Computed values

Hf2TiSiC4 [P3m1, trigonal], at 8 GPa by LDA -> volume per atom 12.8 Å³ per atom
PdSnSb [F-43m, cubic], in the unit cell of NiSnSb by SCAN -> electronic DOS in a window of about ±0.2 eV centered on the Fermi energy 0.500 states/eV per atom, mean carrier speed at the Fermi energy 7.901 10⁵ m/s